DFT results

- NbAu2(11-20) [P6/mmm]/Mg3NF3(100) [Pm-3m]: r2SCAN+rVV10 shortest distance across the interface 2.00 Å, interfacial dipole energy 1.98 eV
- HfC(100) [Fm-3m]/RuIn3(100) [P4_2/mnm]: r2SCAN+rVV10 shortest distance across the interface 2.12 Å, interfacial dipole energy -0.207 eV
- FeCo(110) [Pm-3m]/MgO2H2(0001) [P-3m1]: r2SCAN+rVV10 shortest distance across the interface 2.47 Å, interfacial dipole energy 1.01 eV
- In(001) [I4/mmm]/Cs2ZrCl6(100) [Fm-3m]: r2SCAN+rVV10 shortest distance across the interface 3.51 Å, interfacial dipole energy 0.550 eV
- NiB(010) [Cmcm]/Si2N2O(010) [Cmc2_1]: r2SCAN+rVV10 shortest distance across the interface 1.41 Å, interfacial dipole energy -0.416 eV
- Fm-3m Cu(111) on Fd-3m C(111), fit 3: r2SCAN+rVV10 shortest distance across the interface 2.03 Å
- Ba2OTe(001) [P4/nmm]/SiO2(100) [P4_12_12], lattice match 3: r2SCAN+rVV10 shortest distance across the interface 2.37 Å
- TaSi2(10-10) [P6_422]/BN(0001) [P6_3/mmc], lattice match 2: r2SCAN+rVV10 shortest distance across the interface 2.51 Å, interfacial dipole energy 0.856 eV
- TaB2(0001) [P6/mmm]/Ca5P3O12F(0001) [P6_3/m]: r2SCAN+rVV10 shortest distance across the interface 2.19 Å, interfacial dipole energy 2.01 eV
- Cu(110) [Fm-3m]/BaSnO3(110) [Pm-3m], lattice match 2: r2SCAN+rVV10 shortest distance across the interface 1.91 Å, interfacial dipole energy -0.132 eV
- SrRuO3(010) [Pnma]/SrZrO3(010) [Pnma]: r2SCAN+rVV10 shortest distance across the interface 1.94 Å, interfacial dipole energy 2.59 eV
- Ru(0001) [P6_3/mmc]/ZrO2(101) [P4_2/nmc]: r2SCAN+rVV10 shortest distance across the interface 2.09 Å, interfacial dipole energy 0.602 eV
- Im-3m W(110) on I41/amd ScPO4(110): r2SCAN+rVV10 shortest distance across the interface 2.13 Å, interfacial dipole energy 0.651 eV
- TiCoSb(110) [F-43m]/SiO2(100) [I-42d]: r2SCAN+rVV10 shortest distance across the interface 1.88 Å
- ZrW2(110) [Fd-3m]/AlP(110) [F-43m]: r2SCAN+rVV10 shortest distance across the interface 2.39 Å, interfacial dipole energy -0.395 eV
- Ni3B(010) [Pnma]/ZnCN2(110) [I-42d]: r2SCAN+rVV10 shortest distance across the interface 1.92 Å, interfacial dipole energy -0.650 eV
- Au(111) [Fm-3m]/MgBr2(0001) [P-3m1]: r2SCAN+rVV10 shortest distance across the interface 3.39 Å, interfacial dipole energy 0.680 eV
- Fm-3m Au(111) on R-3c InF3(01-12), fit 2: r2SCAN+rVV10 shortest distance across the interface 2.44 Å, interfacial dipole energy -2.37 eV
- YGe(010) [Cmcm]/BaTiO3(11-20) [R3m]: r2SCAN+rVV10 shortest distance across the interface 2.10 Å, interfacial dipole energy -1.00 eV
- MoTe2(001) [P2_1/m]/Li2Te(111) [Fm-3m]: r2SCAN+rVV10 shortest distance across the interface 3.09 Å, interfacial dipole energy 0.215 eV
- NaBr(100) [Fm-3m]/Cu2O(110) [Pn-3m], lattice match 2: r2SCAN+rVV10 shortest distance across the interface 2.33 Å
- Ti3AlN(100) [Pm-3m]/ScF3(100) [Pm-3m]: r2SCAN+rVV10 shortest distance across the interface 1.98 Å, interfacial dipole energy -1.17 eV
- Cu3Al(001) [Pmmn]/B(10-11) [R-3m]: r2SCAN+rVV10 shortest distance across the interface 2.07 Å
- Co2MnSi(111) [Fm-3m]/SrWO4(112) [I4_1/a]: r2SCAN+rVV10 shortest distance across the interface 1.90 Å, interfacial dipole energy 0.526 eV